compound; space group; theory; volume [Å³ per atom]
Ta3Al3C5; P63/mmc; PBEsol; 11
Ba2HfO6Ru; Fm-3m; MACE-MPA-0 (machine-learned potential); 14